Task: estimate the DFT-PBEsol result for the (100) surface of AlHf2TaO8 [I-42m].
Answer: surface energy 1.4 J/m2

Task: estimate the r2SCAN+rVV10 result for monoclinic InGaSe3(31-2) surface [Cm] (remark: may be polar).
Answer: surface energy 0.5 J/m2

Task: estimate the DFT-r2SCAN result for monoclinic Mg2SbN(001) surface [P2/m].
Answer: surface energy 0.9 J/m2

Q: What does DFT-r2SCAN give for the (110) surface of Cu5Al9TiS20 [Cm]?
A: The surface energy is 0.6 J/m2.

Q: What does r2SCAN+rVV10 give for tetragonal LiCa2SbO(112) surface [P4/mmm]?
A: The surface energy is 1.0 J/m2.

Task: estimate the DFT-r2SCAN result for rhombohedral CaMg4SnBi2(10-11) surface [R-3m].
Answer: surface energy 0.6 J/m2

Q: What does DFT-r2SCAN give for tetragonal NiCd(201) surface [P4/mmm] (ISPIN = 1)?
A: The surface energy is 1.3 J/m2.

Task: estimate the DFT-r2SCAN result for orthorhombic Nb3CuB3(010) surface [Cmcm].
Answer: surface energy 3.1 J/m2

Task: estimate the DFT-r2SCAN result for cubic Hf3TiPt4(310) surface [Im-3m] (remark: perhaps lowered by a distortion).
Answer: surface energy 1.7 J/m2

Task: estimate the DFT-r2SCAN result for rhombohedral RbPbNb3MoO12(11-20) surface [R3m] (another termination).
Answer: surface energy 0.4 J/m2

Q: What does r2SCAN+rVV10 give for the (0001) surface of KBaBi [P63/mmc]?
A: The surface energy is 0.4 J/m2.

Task: estimate the DFT-r2SCAN result for tetragonal BaLa2S2F4(103) surface [I4/mmm].
Answer: surface energy 0.6 J/m2

Q: What does DFT-r2SCAN give for rhombohedral AgCdTiNbO6(02-21) surface [R3]?
A: The surface energy is 1.1 J/m2.

Task: estimate the r2SCAN+rVV10 result for rhombohedral KSbTe2(10-11) surface [R-3m].
Answer: surface energy 0.3 J/m2

Task: estimate the DFT-r2SCAN result for tetragonal Zn5SeS4(001) surface [I-4m2].
Answer: surface energy 0.7 J/m2

Task: estimate the DFT-r2SCAN result for tetragonal BaFe2Sb2(211) surface [I4/mmm].
Answer: surface energy 0.8 J/m2

Task: estimate the DFT-r2SCAN result for the (111) surface of Ca6Sn2NCl [Fm-3m] (remark: may be polar).
Answer: surface energy 0.7 J/m2

Q: What does DFT-r2SCAN give for monoclinic Cs2Li2HfO4(110) surface [C2/m]?
A: The surface energy is 0.5 J/m2.

Task: estimate the r2SCAN+rVV10 result for the (010) surface plane of patrónite (VS4).
Answer: surface energy 0.2 J/m2

Task: estimate the DFT-r2SCAN result for rhombohedral SrPbHg6Ti8O24(01-12) surface [R-3].
Answer: surface energy 1.0 J/m2

Task: estimate the DFT-r2SCAN result for the (130) surface of Mg2InGa4 [Imm2].
Answer: surface energy 0.7 J/m2

Task: estimate the DFT-r2SCAN result for rhombohedral CaTiO3(01-15) surface [R-3c].
Answer: surface energy 1.2 J/m2

Q: What does DFT-r2SCAN give for monoclinic PtGaIrTeS2(20-1) surface [P21]?
A: The surface energy is 0.7 J/m2.

Task: estimate the DFT-r2SCAN result for rhombohedral SrTiO3(12-32) surface [R-3c].
Answer: surface energy 1.2 J/m2